a free-standing (011) film of 8 cation layers cut from polar orthorhombic (Pca21) ZrO2, polar axis c, at -1.5% biaxial strain, with 1 × (OH⁻ added on the positive face and H⁺ added on the negative face) per 37 Å² cell / r²SCAN+rVV10 (remark: not checked against measurements; sensitive to the arrangement of H; the k-mesh can miss a band edge) / ionization energy at the positive polar face 6.87 eV / ionization potential of the negatively polarized surface 5.99 eV / Eea (positively polarised face) 2.89 eV / electron affinity χ of the negatively poled surface 2.01 eV / calculated electronic band gap (counting any surface states) 3.98 eV
Pbcn Hf0.5Zr0.5O2 (010) slab in vacuum (5 cation layers), indexed on a 4.9 × 5.7 × 5.2 Å cell, Hf and Zr in alternate planes, bare / HSE06 on r²SCAN+rVV10 geometries (remark: this method missed its lab check; the k-mesh can miss a band edge) / ionisation potential from the bulk valence band maximum at the higher-vacuum-level face 8.71 eV / ionisation potential from the bulk valence band maximum at the lower-vacuum-level face 8.48 eV
free-standing HfO2 slab (parent phase: monoclinic P21/c, orientation: (011), cation layers: 8), 1×2 cell, bare / one-shot HSE06 on r²SCAN+rVV10 orbitals and geometries (remark: not checked against measurements; the k-mesh can miss a band edge) / ionization energy averaged over both surfaces 7.11 eV / electron affinity averaged over both surfaces 1.60 eV / calculated electronic band gap (counting any surface states) 5.50 eV